First-principles data

rhombohedral ordered Ba0.5Sr0.5FBr (#166) / DFT-PBEsol (remark: doubtful) / harmonic average of the effective mass of holes over crystal directions: 4.180 mₑ
tetragonal Fe2Si3 (#116) / DFT-PBEsol (remark: doubtful: the gap is so narrow that the bands may be inverted) / harmonic average of the effective mass of holes over crystal directions: 0.550 mₑ
VReS4, 2D slab / DFT (LDA) / harmonic average of the effective mass of holes over crystal directions: 0.844 mₑ
rhombohedral BiFe2AlO6 (#146) / DFT-PBE / harmonic average of the effective mass of holes over crystal directions: 1.495 mₑ / largest on-site spin moment: 3.530 μ_B
rhombohedral ScInGa2O6 (#146) / mBJ (remark: doubtful) / harmonic average of the effective mass of holes over crystal directions: 2.198 mₑ
orthorhombic Na2AuCuO4 (#38) / PBEsol+U (remark: doubtful: the gap is so narrow that the bands may be inverted) / harmonic average of the effective mass of holes over crystal directions: 1.988 mₑ
cubic Cs4ZnCl6 (#229) / TPSS / harmonic average of the effective mass of holes over crystal directions: 2.801 mₑ
monoclinic ZnCd2WN4 (#7), biaxially strained by +0.75% in the (001) plane / DFT-PBE / harmonic average of the effective mass of holes over crystal directions: 1.306 mₑ
tetragonal Pb3ZrTi2O9 (#99), (001) plane strained biaxially by +2.25%, remaining dimensions unchanged / DFT-PBE / harmonic average of the effective mass of holes over crystal directions: 0.701 mₑ
monoclinic In6TeSe2S3 (#8), under uniaxial strain of -3.6% in the [100] direction / r²SCAN+D3(BJ) / harmonic average of the effective mass of holes over crystal directions: 0.270 mₑ
trigonal KAlSiO4 (#159) / AM05 (remark: doubtful) / harmonic average of the effective mass of holes over crystal directions: 1.915 mₑ
monoclinic LaPb2TaO6 (#12), biaxially strained by +2.4% in the (001) plane / DFT (r2SCAN) / harmonic average of the effective mass of holes over crystal directions: 0.831 mₑ / half-trace of the in-plane stress tensor (compression negative): 2.986 GPa
NaYS2 (R-3m) / DFT-PBE / harmonic average of the effective mass of holes over crystal directions: 0.581 mₑ
ScSbSeTe2, 2D slab / DFT-PBE / harmonic average of the effective mass of holes over crystal directions: 0.405 mₑ
orthorhombic ordered Mg0.25Zn0.75O (#38) / PBE+D3(BJ) / harmonic average of the effective mass of holes over crystal directions: 0.786 mₑ
tetragonal Al5InN6 (#123) / DFT-PBEsol / harmonic average of the effective mass of holes over crystal directions: 0.440 mₑ / isotropic shear modulus μ (Hill approximation): 176.2 GPa / Young's modulus (Voigt–Reuss–Hill average): 422.9 GPa / elastic tensor component C11: 529.7 GPa / elastic tensor component C12: 36.19 GPa
monoclinic GaAl2B2N5 (#8), under uniaxial strain of +2% in the [001] direction / DFT (LDA) (remark: doubtful) / harmonic average of the effective mass of holes over crystal directions: 0.798 mₑ
Al5PAs4 (R3m), +1% biaxial strain in the (0001) plane, other dimensions held / revTPSS / harmonic average of the effective mass of holes over crystal directions: 0.277 mₑ / E_strained − E_unstrained: 2.531 meV/atom / half-trace of the in-plane stress tensor (compression negative): 1.794 GPa
Cu2CdSiSe4 (I-4), +2.4% biaxial strain in the (001) plane, other dimensions held / RPBE / harmonic average of the effective mass of holes over crystal directions: 0.266 mₑ
trigonal Zr3Si5C8 (#156), under uniaxial strain of +2% in the [0001] direction, other dimensions fixed / DFT-PBE / harmonic average of the effective mass of holes over crystal directions: 0.379 mₑ / E_strained − E_unstrained: 5.633 meV/atom / uniaxial stress (tension positive): 7.123 GPa
trigonal HfSi5C6 (#156) / DFT-PBEsol / harmonic average of the effective mass of holes over crystal directions: 0.800 mₑ
berlinite (AlPO4) (P3221) / PBE+D3(BJ) (remark: doubtful) / harmonic average of the effective mass of holes over crystal directions: 4.003 mₑ
monoclinic Pb3Ta2O8 (#5) / DFT (r2SCAN) / harmonic average of the effective mass of holes over crystal directions: 1.317 mₑ
monoclinic ScGa3O6 (#8), biaxially strained by +3% in the (001) plane / DFT (LDA) (remark: doubtful) / harmonic average of the effective mass of holes over crystal directions: 1.022 mₑ
trigonal TiSi2C3 (#156), biaxially strained by -0.75% in the (0001) plane / DFT-PBEsol (remark: doubtful) / harmonic average of the effective mass of holes over crystal directions: 0.854 mₑ
LaAgTa2O7 (I-4m2), -1% uniaxial strain along [110] / DFT-PBEsol / harmonic average of the effective mass of holes over crystal directions: 2.036 mₑ / E_strained − E_unstrained: 0.728 meV/atom / uniaxial stress (tension positive): -1.629 GPa
Li2TaNbO6 (R3) / DFT-PBEsol / harmonic average of the effective mass of holes over crystal directions: 2.086 mₑ
monoclinic HgBe3S4 (#6), under an applied pressure of 4.5 GPa / DFT (r2SCAN) / harmonic average of the effective mass of holes over crystal directions: 0.633 mₑ
orthorhombic Na3AlCSe (#46), (001) plane strained biaxially by +2%, remaining dimensions unchanged / WC / harmonic average of the effective mass of holes over crystal directions: 1.724 mₑ
orthorhombic MgZn2O3 (#36) / DFT-PBEsol (remark: doubtful: the differences between the cells may be largely numerical noise or rounding) / harmonic average of the effective mass of holes over crystal directions: 0.751 mₑ
rhombohedral ScSb3Se2Te4 (#160) / PBE+D3(BJ) / harmonic average of the effective mass of holes over crystal directions: 0.264 mₑ
orthorhombic ordered Mg0.4Zn0.6O (#44) / revPBE+D3(BJ) / harmonic average of the effective mass of holes over crystal directions: 1.158 mₑ